Relaxed structures from a DFT study of SiH2I adsorbed on Si-terminated tetragonal WSi2(112) precovered with 14.5 Si per nm²

They can include metastable forms and reference structures, such as a clean host or a free molecule. Learned potentials proposed many of the starting structures, and made any amorphous part.

A slab (H2ISi79W24), relaxed in rev-vdW-DF2 with the first 48 atoms held:
106
Lattice="12.8777 0 0 -3.2607 9.6582 0 0 0 27.5" pbc="T T F"
Si 3.079 3.092 6
Si 9.518 3.092 6
Si -0.154 6.311 6
Si 6.285 6.311 6
Si 3.051 9.531 6
Si 9.49 9.531 6
Si 5.51 2.3 6.67
Si 11.949 2.3 6.67
Si 2.276 5.519 6.67
Si 8.715 5.519 6.67
Si -0.957 8.739 6.67
Si 5.482 8.739 6.67
W 1.479 1.485 7.322
W 7.918 1.485 7.322
W 4.685 4.705 7.322
W 11.124 4.705 7.322
W 1.451 7.924 7.322
W 7.89 7.924 7.322
Si 3.887 0.671 7.973
Si 10.326 0.671 7.973
Si 0.654 3.89 7.973
Si 7.093 3.89 7.973
Si 3.86 7.109 7.973
Si 10.299 7.109 7.973
Si 3.085 3.098 8.643
Si 9.524 3.098 8.643
Si -0.148 6.317 8.643
Si 6.29 6.317 8.643
Si 3.057 9.537 8.643
Si 9.496 9.537 8.643
W 5.493 2.283 9.294
W 11.932 2.283 9.294
W 2.26 5.503 9.294
W 8.699 5.503 9.294
W -0.973 8.722 9.294
W 5.465 8.722 9.294
Si 1.462 1.468 9.946
Si 7.901 1.468 9.946
Si 4.668 4.688 9.946
Si 11.107 4.688 9.946
Si 1.435 7.907 9.946
Si 7.874 7.907 9.946
Si 3.893 0.676 10.616
Si 10.332 0.676 10.616
Si 0.66 3.896 10.616
Si 7.099 3.896 10.616
Si 3.866 7.115 10.616
Si 10.304 7.115 10.616
W 9.487 9.535 11.241
W 3.087 3.091 11.331
W 9.516 3.085 11.261
W -0.161 6.323 11.287
W 6.283 6.315 11.333
W 3.041 9.515 11.307
Si 5.506 2.256 11.893
Si 11.922 2.285 11.907
Si 2.263 5.497 11.926
Si 8.713 5.505 11.887
Si -1.027 8.744 11.922
Si 5.467 8.711 11.919
Si 1.441 1.472 12.583
Si 4.693 4.71 12.632
Si 7.947 8.001 12.558
Si 7.924 1.459 12.674
Si 11.101 4.685 12.651
Si 1.429 7.932 12.672
W 10.353 0.703 13.23
W 0.647 3.918 13.215
W 7.136 3.866 13.188
W 3.863 0.697 13.271
W 3.844 7.115 13.316
W 10.308 7.1 13.26
Si 9.558 3.122 13.847
Si -0.222 6.278 13.822
Si 6.338 6.232 13.932
Si 3.003 9.505 13.936
Si 2.967 3.058 13.966
Si -0.518 1.847 14.43
Si 5.447 2.542 14.483
Si 8.705 5.505 14.483
Si -0.98 8.682 14.52
Si 5.37 9.069 14.487
Si 2.007 5.83 14.595
Si 8.789 8.73 14.781
Si 2.685 1.301 15.639
Si -0.537 4.084 15.629
Si 4.799 5.984 15.701
Si 9.662 1.46 15.791
Si 7.764 3.272 15.787
Si 10.821 6.036 15.821
Si 4.891 0.383 16.006
Si 7.196 7.237 16.048
Si 3.845 3.817 16.143
Si 3.491 7.91 16.07
Si 0.427 0.593 16.207
Si 1.592 4.554 16.746
Si -0.599 7.807 16.704
Si 5.687 2.462 16.947
Si 8.635 5.384 16.908
Si 5.553 8.953 16.889
Si 11.665 2.214 17.011
Si 1.553 6.838 16.95
Si -1.38 8.547 18.799
H -2.869 8.531 18.918
I 2.631 1.188 19.4
H -0.801 7.659 19.856

A slab (H2ISi79W24), relaxed in rev-vdW-DF2 with the first 48 atoms held:
106
Lattice="12.8777 0 0 -3.2607 9.6582 0 0 0 27.5" pbc="T T F"
Si 3.079 3.092 6
Si 9.518 3.092 6
Si -0.154 6.311 6
Si 6.285 6.311 6
Si 3.051 9.531 6
Si 9.49 9.531 6
Si 5.51 2.3 6.67
Si 11.949 2.3 6.67
Si 2.276 5.519 6.67
Si 8.715 5.519 6.67
Si -0.957 8.739 6.67
Si 5.482 8.739 6.67
W 1.479 1.485 7.322
W 7.918 1.485 7.322
W 4.685 4.705 7.322
W 11.124 4.705 7.322
W 1.451 7.924 7.322
W 7.89 7.924 7.322
Si 3.887 0.671 7.973
Si 10.326 0.671 7.973
Si 0.654 3.89 7.973
Si 7.093 3.89 7.973
Si 3.86 7.109 7.973
Si 10.299 7.109 7.973
Si 3.085 3.098 8.643
Si 9.524 3.098 8.643
Si -0.148 6.317 8.643
Si 6.29 6.317 8.643
Si 3.057 9.537 8.643
Si 9.496 9.537 8.643
W 5.493 2.283 9.294
W 11.932 2.283 9.294
W 2.26 5.503 9.294
W 8.699 5.503 9.294
W -0.973 8.722 9.294
W 5.465 8.722 9.294
Si 1.462 1.468 9.946
Si 7.901 1.468 9.946
Si 4.668 4.688 9.946
Si 11.107 4.688 9.946
Si 1.435 7.907 9.946
Si 7.874 7.907 9.946
Si 3.893 0.676 10.616
Si 10.332 0.676 10.616
Si 0.66 3.896 10.616
Si 7.099 3.896 10.616
Si 3.866 7.115 10.616
Si 10.304 7.115 10.616
W 9.486 9.535 11.241
W 3.087 3.09 11.329
W 9.515 3.085 11.261
W -0.162 6.325 11.286
W 6.284 6.315 11.335
W 3.041 9.514 11.307
Si 5.506 2.254 11.892
Si 11.922 2.285 11.906
Si 2.263 5.499 11.923
Si 8.712 5.505 11.889
Si -1.029 8.744 11.925
Si 5.469 8.711 11.919
Si 1.44 1.473 12.58
Si 4.694 4.71 12.63
Si 7.948 8 12.561
Si 7.926 1.457 12.675
Si 11.1 4.686 12.65
Si 1.429 7.932 12.674
W 10.356 0.701 13.234
W 0.647 3.923 13.21
W 7.135 3.863 13.187
W 3.863 0.697 13.271
W 3.846 7.114 13.313
W 10.308 7.099 13.265
Si 9.559 3.116 13.848
Si -0.223 6.278 13.824
Si 6.342 6.229 13.937
Si 3.006 9.505 13.937
Si 2.966 3.064 13.964
Si -0.507 1.851 14.424
Si 5.442 2.542 14.483
Si 8.709 5.49 14.485
Si -0.976 8.677 14.524
Si 5.375 9.064 14.489
Si 2.011 5.823 14.587
Si 8.786 8.722 14.789
Si 2.675 1.302 15.621
Si -0.54 4.086 15.625
Si 4.796 5.986 15.699
Si 9.666 1.455 15.797
Si 7.769 3.266 15.788
Si 10.81 6.034 15.834
Si 4.885 0.387 16.001
Si 3.84 3.821 16.143
Si 7.2 7.226 16.059
Si 3.492 7.913 16.07
Si 0.419 0.595 16.207
Si 1.586 4.559 16.743
Si -0.615 7.803 16.712
Si 5.685 2.465 16.948
Si 8.633 5.37 16.914
Si 1.543 6.842 16.926
Si 5.558 8.947 16.892
Si 11.671 2.217 17.013
Si -1.141 8.759 18.801
H 2.373 0.573 18.877
I 9.367 8.38 19.449
H -0.322 8.081 19.856

A slab (H2ISi79W24), relaxed in rev-vdW-DF2 with the first 48 atoms held:
106
Lattice="12.8777 0 0 -3.2607 9.6582 0 0 0 27.5" pbc="T T F"
Si 3.079 3.092 6
Si 9.518 3.092 6
Si -0.154 6.311 6
Si 6.285 6.311 6
Si 3.051 9.531 6
Si 9.49 9.531 6
Si 5.51 2.3 6.67
Si 11.949 2.3 6.67
Si 2.276 5.519 6.67
Si 8.715 5.519 6.67
Si -0.957 8.739 6.67
Si 5.482 8.739 6.67
W 1.479 1.485 7.322
W 7.918 1.485 7.322
W 4.685 4.705 7.322
W 11.124 4.705 7.322
W 1.451 7.924 7.322
W 7.89 7.924 7.322
Si 3.887 0.671 7.973
Si 10.326 0.671 7.973
Si 0.654 3.89 7.973
Si 7.093 3.89 7.973
Si 3.86 7.109 7.973
Si 10.299 7.109 7.973
Si 3.085 3.098 8.643
Si 9.524 3.098 8.643
Si -0.148 6.317 8.643
Si 6.29 6.317 8.643
Si 3.057 9.537 8.643
Si 9.496 9.537 8.643
W 5.493 2.283 9.294
W 11.932 2.283 9.294
W 2.26 5.503 9.294
W 8.699 5.503 9.294
W -0.973 8.722 9.294
W 5.465 8.722 9.294
Si 1.462 1.468 9.946
Si 7.901 1.468 9.946
Si 4.668 4.688 9.946
Si 11.107 4.688 9.946
Si 1.435 7.907 9.946
Si 7.874 7.907 9.946
Si 3.893 0.676 10.616
Si 10.332 0.676 10.616
Si 0.66 3.896 10.616
Si 7.099 3.896 10.616
Si 3.866 7.115 10.616
Si 10.304 7.115 10.616
W 9.487 9.535 11.241
W 3.087 3.091 11.331
W 9.516 3.085 11.261
W -0.16 6.323 11.287
W 6.283 6.315 11.333
W 3.041 9.515 11.306
Si 5.506 2.256 11.894
Si 11.922 2.285 11.906
Si 2.263 5.498 11.926
Si 8.713 5.505 11.888
Si -1.027 8.744 11.923
Si 5.467 8.711 11.919
Si 1.442 1.472 12.583
Si 4.693 4.71 12.63
Si 7.947 8.001 12.558
Si 7.923 1.458 12.675
Si 11.101 4.685 12.652
Si 1.429 7.931 12.673
W 10.352 0.702 13.23
W 0.647 3.918 13.214
W 7.137 3.866 13.188
W 3.863 0.697 13.271
W 3.844 7.115 13.316
W 10.309 7.1 13.261
Si 9.558 3.12 13.847
Si -0.22 6.279 13.823
Si 6.338 6.231 13.933
Si 3.003 9.505 13.937
Si 2.967 3.058 13.966
Si -0.516 1.846 14.426
Si 5.448 2.542 14.483
Si 8.707 5.503 14.483
Si -0.974 8.677 14.521
Si 5.371 9.067 14.487
Si 2.01 5.823 14.596
Si 8.788 8.729 14.781
Si 2.686 1.299 15.639
Si -0.534 4.08 15.628
Si 4.797 5.985 15.701
Si 9.661 1.458 15.791
Si 7.766 3.272 15.787
Si 10.822 6.032 15.821
Si 4.894 0.389 16.007
Si 7.197 7.235 16.047
Si 3.845 3.818 16.144
Si 3.488 7.912 16.07
Si 0.426 0.593 16.204
Si -0.598 7.8 16.708
Si 1.592 4.547 16.751
Si 5.689 2.467 16.948
Si 8.636 5.383 16.909
Si 1.553 6.832 16.946
Si 5.552 8.951 16.887
Si 11.665 2.21 17.01
Si -1.377 8.542 18.804
H -2.867 8.542 18.915
I 2.648 1.18 19.403
H -0.81 7.65 19.864

A slab (H2ISi79W24), relaxed in rev-vdW-DF2 with the first 48 atoms held:
106
Lattice="12.8777 0 0 -3.2607 9.6582 0 0 0 27.5" pbc="T T F"
Si 3.079 3.092 6
Si 9.518 3.092 6
Si -0.154 6.311 6
Si 6.285 6.311 6
Si 3.051 9.531 6
Si 9.49 9.531 6
Si 5.51 2.3 6.67
Si 11.949 2.3 6.67
Si 2.276 5.519 6.67
Si 8.715 5.519 6.67
Si -0.957 8.739 6.67
Si 5.482 8.739 6.67
W 1.479 1.485 7.322
W 7.918 1.485 7.322
W 4.685 4.705 7.322
W 11.124 4.705 7.322
W 1.451 7.924 7.322
W 7.89 7.924 7.322
Si 3.887 0.671 7.973
Si 10.326 0.671 7.973
Si 0.654 3.89 7.973
Si 7.093 3.89 7.973
Si 3.86 7.109 7.973
Si 10.299 7.109 7.973
Si 3.085 3.098 8.643
Si 9.524 3.098 8.643
Si -0.148 6.317 8.643
Si 6.29 6.317 8.643
Si 3.057 9.537 8.643
Si 9.496 9.537 8.643
W 5.493 2.283 9.294
W 11.932 2.283 9.294
W 2.26 5.503 9.294
W 8.699 5.503 9.294
W -0.973 8.722 9.294
W 5.465 8.722 9.294
Si 1.462 1.468 9.946
Si 7.901 1.468 9.946
Si 4.668 4.688 9.946
Si 11.107 4.688 9.946
Si 1.435 7.907 9.946
Si 7.874 7.907 9.946
Si 3.893 0.676 10.616
Si 10.332 0.676 10.616
Si 0.66 3.896 10.616
Si 7.099 3.896 10.616
Si 3.866 7.115 10.616
Si 10.304 7.115 10.616
W 9.489 9.528 11.231
W 3.078 3.094 11.331
W 9.512 3.084 11.262
W -0.156 6.325 11.288
W 6.28 6.321 11.337
W 3.045 9.514 11.314
Si 5.507 2.26 11.895
Si 11.922 2.278 11.892
Si 2.26 5.502 11.92
Si 8.716 5.507 11.887
Si -1.025 8.745 11.924
Si 5.469 8.713 11.918
Si 1.434 1.455 12.594
Si 4.69 4.712 12.632
Si 11.104 4.687 12.641
Si 7.966 7.998 12.574
Si 7.922 1.461 12.695
Si 1.431 7.937 12.686
W 10.377 0.705 13.234
W 0.641 3.894 13.187
W 7.136 3.877 13.191
W 3.87 0.713 13.264
W 3.838 7.116 13.343
W 10.327 7.102 13.265
Si 9.564 3.135 13.841
Si -0.187 6.258 13.833
Si 6.345 6.237 13.933
Si 2.979 3.108 13.982
Si 3.01 9.523 13.952
Si -0.583 1.95 14.429
Si 5.434 2.574 14.491
Si 8.726 5.514 14.481
Si -0.865 8.622 14.524
Si 5.398 9.057 14.484
Si 2.083 5.65 14.562
Si 8.852 8.782 14.799
Si 2.664 1.296 15.583
Si -0.403 4.176 15.676
Si 4.846 6.004 15.742
Si 9.643 1.484 15.795
Si 7.768 3.304 15.792
Si -2.005 6.062 15.802
Si 4.885 0.437 16.004
Si 7.209 7.26 16.036
Si 3.504 7.918 16.051
Si 3.827 3.86 16.211
Si 0.402 0.593 16.364
Si -0.556 7.807 16.741
Si 1.68 4.849 16.792
Si 11.66 2.28 16.933
Si 8.668 5.41 16.897
Si 5.557 8.962 16.886
Si 5.691 2.496 16.957
Si 1.654 7.125 17.338
Si -1.851 9.117 18.182
H 2.146 0.438 19.042
H 10.043 8.343 19.005
I 2.143 8.053 19.614
